Calculated properties

r2SCAN+rVV10 gives a W(110)/ZrO2(001) (tetragonal zirconia type) stack an interface distance d_int of 1.57 Å.